DFT results

We ran rev-vdW-DF2 on the band of the O-H stretch of hydrogen-bonded OH bonded to Hf and Si (mixed with the O-H stretch of hydrogen-bonded OH bonded to Si; one mode per cell) at the reacting site after the step O-HfI3* + H2O → O-HfI2(OH)* + HI (earlier: HfI4 binds at O-H and loses I as HI) on α-cristobalite SiO2(101) with 4.9 single silanols per nm² (1.6 nm² cell) (remark: such values missed their lab check in r2SCAN+rVV10; the product may have lower forms) and found that its vibrational frequency in the harmonic approximation is 3356 cm-1.